1. TiN(001) on Y2O3(110) (bixbyite structure): r2SCAN+rVV10 with HSE06 band edges electron barrier 1.64 eV
2. Si(110)/NiSi₂ interface, with Sr segregation: DFT-r2SCAN interface energy 0.75 J/m²
3. Ga₂AsSb(110)/Nb₃Ga interface: r2SCAN with HSE06 band edges (remark: this method failed its lab check) electron barrier -0.07 eV, hole barrier 0.48 eV
4. tetragonal RuIn₃(001)/tetragonal Zr₃GeO₈(001) heterostructure: r2SCAN+rVV10 with HSE06 band edges valence offset (film less substrate) 4.60 eV, conduction offset (film less substrate) -0.55 eV
5. AlSb(001)/Nb₃Os interface: DFT-r2SCAN interface energy 0.73 J/m²
6. NiAl(001)/GaAs(001) interface with Be substituted for Ga, 1.56×10¹⁴ cm⁻²: DFT-HSE06 (remark: the reference site may not be converged; a lone dopant may differ; an idealized interface; the same calculation in r2SCAN failed its lab check on Si and Ge) segregation energy (from the interior of GaAs) -0.54 eV
7. YSi on Si(110), with segregated Se: r2SCAN with HSE06 band edges (remark: this method failed its lab check) electron barrier 0.58 eV, hole barrier 0.54 eV
8. orthorhombic SrH₂(100) deposited on triclinic HfZrO₄(001) [baddeleyite (001)]: r2SCAN+rVV10 work of separation 2.10 J/m², shortest distance across 1.95 Å, interface dipole -1.09 eV
9. PbFCl-type BaHBr(001) deposited on chalcopyrite AgGaTe₂(110): r2SCAN+rVV10 work of separation 0.24 J/m², shortest distance across 2.76 Å, interface dipole -0.20 eV
10. YF₃(111) with a Pd(001) overlayer: r2SCAN+rVV10 (remark: this method failed a lab check: a work of adhesion's change between two substrates) work of separation 0.66 J/m², work of adhesion (at most twice the metal's surface energy) 0.66 J/m², contact angle 133 degrees
11. hexagonal Ru(101̄0) deposited on bcc K(110): r2SCAN+rVV10 work of separation 1.35 J/m², shortest distance across 3.31 Å, contact potential 2.45 eV
12. HfSi₂(111) with a Nb(110) overlayer: r2SCAN+rVV10 (remark: this method failed its lab check) work of separation 3.86 J/m², work of adhesion (at most twice the metal's surface energy) 3.86 J/m², contact angle 56 degrees
13. tetragonal AlGaAs₂(112) [zincblende (110)]/cubic BP(110) heterostructure: r2SCAN+rVV10 with HSE06 band edges valence offset (film less substrate) -0.30 eV, conduction offset (film less substrate) -0.50 eV
14. β-Ta₂N(112̄1̄) deposited on trigonal La₂O₂Se(0001): r2SCAN+rVV10 shortest distance across 2.01 Å, interface dipole 2.20 eV
15. amorphous Mg0.7P0.3O1.45 on 4H-SiC: dielectric-dependent PBE0 (remark: a learned potential made the glass) calculated insulator gap 7.620 eV
16. ScN(001) with a Cu(001) overlayer: r2SCAN+rVV10 spacing 2.32 Å